Crystal; Space group; System; Method; Remark; Result
CsK11Ga12H12; P1; far pair; MACE-MPA-0 (machine-learned potential); -; pair binding energy (negative = bound) -0.031 eV
TaMo3ReS10; -; sheet; optB88-vdW; -; valence band maximum below the vacuum level 5.54 eV
(001) VCoAs surface; Pnma; 13.7 Å film; LDA; doubtful; workfunction 4.54 eV
ordered Hf4AuSi0.5Ge0.5C2; Imm2; -; PBEsol; -; calculated bandgap energy 0.00 eV